According to r²SCAN, Cr5Ga [#65] has an elastic shear modulus of 114 GPa and a Young's modulus of 255 GPa. According to r²SCAN+rVV10, barium triselenide [#113] has an elastic shear modulus of 23 GPa and a Young's modulus of 58 GPa. At the r²SCAN+rVV10 level, InSbTe3 [#160] shows an elastic shear modulus of 11 GPa and a Young's modulus of 29 GPa. According to r²SCAN, LaUN2 [#166] has an elastic shear modulus of 80 GPa and a Young's modulus of 205 GPa. At the r²SCAN level, MoFe2 Laves phase [P63/mmc] shows an elastic shear modulus of 107 GPa and a Young's modulus of 273 GPa. According to r²SCAN, HfTiZnN [#63] has an elastic shear modulus of 95 GPa and a Young's modulus of 235 GPa. At the r²SCAN level, Ca3CdO4 [Cmmm] shows an elastic shear modulus of 71 GPa and a Young's modulus of 179 GPa. At the r²SCAN level, BaSr3SbAsO [#107] shows an elastic shear modulus of 28 GPa and a Young's modulus of 70 GPa. At the r²SCAN level, Sc3Se2 [#62] shows an elastic shear modulus of 59 GPa and a Young's modulus of 144 GPa. According to r²SCAN+rVV10, AuInTe2 [#121] has an elastic shear modulus of 9 GPa and a Young's modulus of 24 GPa. At the r²SCAN level, Ir2Si [#62] shows an elastic shear modulus of 118 GPa and a Young's modulus of 314 GPa. At the r²SCAN level, DyNiGe [#62] shows an elastic shear modulus of 63 GPa and a Young's modulus of 160 GPa.